First-principles data

## amorphous InGaZnO4, In atom (bonded to 5 O; 3.29 Å from the defect) at an O vacancy holding one H (charge -1; as H on metal; the missing O was bonded to 1 In, 1 Ga and 1 Zn; nearest metals In at 1.8 Å, Zn at 1.9 Å, Ga at 2.1 Å, In at 2.7 Å and In at 3.5 Å)
r2SCAN results
remark: such values missed their lab check, which had only other elements; a learned potential made the glass; it may ionize in a larger cell; metals trap two of the electrons, and in HSE06 such forms are almost never as stable as charge +1
C_Q(¹¹⁵In): -172 MHz
quadrupole asymmetry parameter η: 0.72

## amorphous indium gallium zinc oxide with an atomic ratio of In:Ga:Zn = 1:1:4, Zn atom (bonded to 4 O; 3.22 Å from the defect) at an O vacancy holding two H (charge 0; as two H on metals; the missing O was bonded to 4 Zn; nearest metals Zn at 1.9 Å, Zn at 2.0 Å, Zn at 2.1 Å, Zn at 2.1 Å and Zn at 3.7 Å)
HSE06 on r²SCAN geometries results
remark: such values missed their lab check; a learned potential made the glass; includes a lasting rearrangement of the glass
nuclear quadrupole coupling constant C_Q of ⁶⁷Zn: -20.5 MHz

## aqueous reaction CH3C(O)OOH + H16Si10 (SMILES [SiH2]1[SiH]2[SiH2][SiH]3[SiH2][SiH]1[SiH2][SiH]([SiH2]2)[SiH2]3) → CH3COOH + H16OSi10 (SMILES O[SiH]1[SiH]2[SiH2][SiH]3[SiH2][SiH]([SiH2]2)[SiH2][SiH]1[SiH2]3), 1 mol dm⁻³ in pure water, undissociated forms, no explicit solvent
LC-ωPBE-D3(BJ)/SMD//B3LYP-D4 results
remark: checked against only a few measurements
Gibbs free energy of reaction at 25 °C: -406.4 kJ mol⁻¹

## β-Si3N4(0001) functionalized with NH2 at 6.0/nm² and NH at 6.0/nm², band of the wag of NH2 bonded to Hf and Si (mixed with the twist of NH2 bonded to Hf and Si; the highest in wavenumber of 3 such; one mode per cell) at the reacting site before the step N-HfCl3* + NH3 → N-HfCl2(NH2)* + HCl (earlier: HfCl4 binds at N-H and loses Cl as HCl), computational cell 1.5 nm² in area
r²SCAN+rVV10 results
proportion of the band due to the named motion: 66 %

## the aqueous cleavage of the Si-C bond of Si(OH)3-C≡CH (a cluster model of a low-k film, as made or after a plasma) by HF, 3 further explicit waters, etchant at 1 mol/L, associative path
PBE0-D3(BJ)/SMD//B3LYP-D4 results
remark: this method missed its lab check
Gibbs energy of activation at 25 °C taken as the largest increase from the reactants or any preceding minimum: 82.6 kJ mol⁻¹
common logarithm of the transition-state theory (TST) rate per bond per second in 1 molar etchant at 25 °C: -1.7

## adsorbed CH3CCH on Ru(0001)
r²SCAN+rVV10//rev-vdW-DF2 results
remark: the same calculation in rev-vdW-DF2 missed its lab check on binding energies
harmonic Gibbs free energy of adsorption at 10 Pa and 200 °C: -2.13 eV
harmonic Gibbs free energy of adsorption at 10 Pa and 300 °C: -1.87 eV
harmonic Gibbs free energy of adsorption at 10 Pa and 400 °C: -1.61 eV

## alpha-quartz silica, O_{i}–O_{i} center, charge -1, spin 1/2, about C1 symmetry, nucleus: O with 2 Si at 1.60 to 1.61 Å, 2.63 Å from the atom with the most spin
HSE06 results
¹⁷O hyperfine coupling (Axx + Ayy + Azz)/3: -4.42 MHz
b(¹⁷O) in A∥ = a + 2b: -1.33 MHz
e²qQ/h for ¹⁷O: -5.74 MHz
η: 0.04
spin-up minus spin-down electron count in the atom's Voronoi cell: 0.006 electrons
s-orbital spin population in the atom's PAW sphere: 0.001 electrons

## Pd2Si (P-62m), Pd on Si's site, the 1b Si site
r2SCAN results
remark: the crystal distorts easily, so it may depend on the cell; a host atom left its site as it relaxed; may depend on the cell's size
point-defect relaxation volume from a 180-site supercell calculation: 14.1 Å3
d_min(defect–Pd): 2.57 Å
Δr(Pd), displacement of the defect atom from the site centre: 0.57 Å
Bader charge of the Pd defect atom: -0.14 e

## surface reaction CHCHCHCHCCHC(ads) + O(ads) → CCHCHCHCCHC(ads) + OH(ads) on Rh(111)
harmonic transition-state theory on rev-vdW-DF2 results
remark: this method missed its lab check on barriers
log10 of the forward rate constant in site⁻¹ s⁻¹ at 200 °C and unit coverages: -0.5
log10 of the forward rate constant in site⁻¹ s⁻¹ at 300 °C and unit coverages: 2.0
log10 of the forward rate constant in site⁻¹ s⁻¹ at 400 °C and unit coverages: 3.7
log10 of the backward rate constant in site⁻¹ s⁻¹ at 300 °C and unit coverages: 2.5

## rutile SnO2(110), hydroxylated with 4.7 terminal OH/nm² and 4.7 bridging OH/nm², reaction O-H* + O-InMe2* → (O)2InMe* + CH4 (later ligand exchange; following O-H* + InMe3 → O-InMe2* + CH4; the grafted In is bonded to one O and one OH of the surface), slab model with a 1.29 nm² lateral cell
HSE06-D3(BJ)//r²SCAN+rVV10 results
remark: not checked against measurements; sensitive to the slab's thickness
reaction energy to the separated products: -0.20 eV
energy change of reaction up to the adsorbed products: -0.42 eV
desorption energy of the gaseous product: 0.22 eV

## gas-phase reaction SnMe4 + H2S → SnMe3(SH) + CH4
r²SCAN-D4//PBE0-D3(BJ) results
remark: not checked against measurements
heat of reaction at 298 K (ΔH, negative if exothermic): -95.0 kJ mol⁻¹

## overall reaction Mo(C6H6)2(g) + 3 (CH3)3CNH2(g) → Mo(s) + 3 CH3CN(g) + 9 C2H4(g)
ωB97M(2) with measured sublimation enthalpies results
remark: the same calculation in ωB97M-V missed its lab check
ΔH_rxn(298 K): 8.41 eV